DFT results

Crystal; Space group; Method; Result
molybdenum chromium gallium carbide Mo3CrGa2C2; P3m1, No. 156; r2SCAN; "states at the Fermi level per eV per atom of its element (Mo 4d) 0.68; states at the Fermi level per eV per atom of its element (Cr 3d) 0.62; states at the Fermi level per eV per atom of its element (Ga 4s) 0.024; states at the Fermi level per eV per atom of its element (Ga 4p) 0.14; states at the Fermi level per eV per atom of its element (C 2p) 0.068"
ScPtGa; Pnma; r2SCAN; "states at the Fermi level per eV per atom of its element (Sc 3d) 0.56; states at the Fermi level per eV per atom of its element (Pt 5d) 0.18; states at the Fermi level per eV per atom of its element (Ga 4s) 0.033; states at the Fermi level per eV per atom of its element (Ga 4p) 0.39"